| Crystal | Symmetry | Method | Lowest optical phonon at the zone centre (negative if imaginary) [cm⁻¹] |
|---|---|---|---|
| MoRu$_2$Al | Fm$\bar{3}$m, cubic | GGA-PBEsol | 150.7 |